Computed values

Calculations on trigonal AlB2P2Sb [P3m1] with GGA-PBEsol (remark: doubtful: the gap is so narrow that the bands may be inverted) yield an effective mass of electrons of 0.36 m₀. With PBE+D3(BJ), we obtain for wurtzite magnesium selenide [P63mc] an effective mass of electrons of 0.20 m₀. Calculations on zinc-blende boron monophosphide (at p = 5 GPa) with GGA-PBEsol yield an effective mass of electrons of 0.31 m₀. In experiments on BP (zincblende, F-43m) at ambient pressure, the electron mass is 0.67 m_e (300 K). With GGA-PBEsol, we obtain for cristobalite-type boron orthophosphate (+3% biaxial (100) strain at constant perpendicular cell length) an effective mass of electrons of 0.58 m₀.